Computed values

r2SCAN+rVV10 gives the reaction C4H9S* → C4H8 + SH* at a full inhibitor layer of butanethiol (bound by BuSH + OH* → C4H9S* + H2O; 5.7 per nm²) on w-CoO(0001) with a bridging OH density of 5.7 × 10¹⁴ cm⁻² (Co native oxide model) (surface cell area 1.40 nm²) (remark: a structure isn't fully relaxed) a Bader charge of the reacting S atom at the transition state of -0.81 e and a Bader charge of the reacting H atom at the transition state of 0.14 e.
r2SCAN+rVV10 predicts that the reaction [C2H4S2]H* + Hf(NMe2)4 → [C2H4S2]Hf(NMe2)3* + HNMe2 (Hf(NMe2)4 = tetrakis(dimethylamido)hafnium) at a full inhibitor layer of 1,2-ethanedithiol (bound by ethanedithiol → C2H5S2* + ½ H2; 3.2 per nm²), less one molecule per cell, on clean Ru(0001) (surface cell area 1.57 nm²) has a Bader charge of the reacting S atom at the transition state of -0.31 e, a Bader charge of the reacting H atom at the transition state of 0.23 e, a Bader charge of the reacting Hf atom at the transition state of 2.40 e and a Bader charge of the reacting N atom at the transition state of -1.24 e.
r2SCAN+rVV10 gives the reaction C2H5S* + H2 → C2H6S + H* at a full inhibitor layer of diethyl sulfide (bound by Et2S → C2H5S* + C2H5*; 2.2 per nm²) on bare TiN(100) (1.78 nm² cell) a Bader charge of the reacting S atom at the transition state of -0.28 e.
r2SCAN+rVV10 predicts that the reaction [C4H9S]* + Ru(tmm)(CO)3 → [C4H9S]Ru(tmm)(CO)2* + CO (Ru(tmm)(CO)3 = tricarbonyl(trimethylenemethane)ruthenium) at a full inhibitor layer of butanethiol (bound by BuSH + F* → C4H9S* + HF; 4.2 per nm²) on a-HfO2 (F coverage: 6.7 nm⁻²) (surface cell area 1.19 nm²) (remark: an unconfirmed saddle; one patch of a glass that a learned potential made; the slab has a lower form) has a Bader charge of the reacting S atom at the transition state of -0.57 e, a Bader charge of the reacting Ru atom at the transition state of 0.84 e and a Bader charge of the reacting C atom at the transition state of 1.15 e.
r2SCAN+rVV10 gives the reaction [C4H9S]* + MoCl5 → Cl* + [C4H9S]MoCl4 at a full inhibitor layer of butanethiol (bound by BuSH → C4H9S* + ½ H2; 5.0 per nm²) on Mo(110), with half a layer of O in threefold hollows (2×1) (1.82 nm² cell) (remark: an unconfirmed saddle) a Bader charge of the reacting S atom at the transition state of -0.47 e and a Bader charge of the reacting Cl atom at the transition state of -0.54 e.
r2SCAN+rVV10 gives the reaction [C4H9S]* + WF6 → F* + [C4H9S]WF5* at a full inhibitor layer of butanethiol (bound by BuSH → C4H9S* + ½ H2; 6.1 per nm²) on clean W(110) (surface cell area 1.48 nm²) (remark: an inhibitor lifts off the surface, over an unknown barrier; includes a rearrangement of the surface) a Bader charge of the reacting S atom at the transition state of -0.36 e and a Bader charge of the reacting F atom at the transition state of -0.76 e.
r2SCAN+rVV10 predicts that the reaction [C4H9S]* + AlH3(NMe3) → [C4H9S]AlH3* + NMe3 (AlH3(NMe3) = trihydrido(trimethylamine)aluminium) at a full inhibitor layer of butanethiol (bound by BuSH → C4H9S* + ½ H2; 6.1 per nm²) on clean Cu(111) (surface cell area 1.48 nm²) has a Bader charge of the reacting S atom at the transition state of -0.56 e, a Bader charge of the reacting Al atom at the transition state of 2.29 e and a Bader charge of the reacting N atom at the transition state of -1.07 e.
r2SCAN+rVV10 gives the reaction [C4H9S]* + Ru(tmm)(CO)3 → [C4H9S]Ru(tmm)(CO)2* + CO (Ru(tmm)(CO)3 = tricarbonyl(trimethylenemethane)ruthenium) at a full inhibitor layer of butanethiol (bound by BuSH + OH* → C4H9S* + H2O; 5.8 per nm²), less one molecule per cell, on hydroxylated h-La2O3(0001) with 10.0 OH nm⁻² (surface cell area 1.20 nm²) (remark: a spectator ligand has slipped on or left its metal; an unconfirmed saddle; other bonds change too; the slab has a lower form; the surface has many forms, and lower ones may exist) a Bader charge of the reacting S atom at the transition state of -0.55 e, a Bader charge of the reacting Ru atom at the transition state of 0.88 e and a Bader charge of the reacting C atom at the transition state of 1.13 e.
r2SCAN+rVV10 predicts that the reaction C4H9S* + H2 → BuSH + H* at a full inhibitor layer of butanethiol (bound by BuSH + OH* → C4H9S* + H2O; 3.8 per nm²) on native-oxide model for ruthenium consisting of a disordered RuO2 layer on Ru(0001) with 3.8 OH per square nanometre (surface cell area 1.57 nm²) (remark: a structure isn't fully relaxed; its electronic state is in doubt; one patch of a glass that a learned potential made) has a Bader charge of the reacting S atom at the transition state of -0.17 e.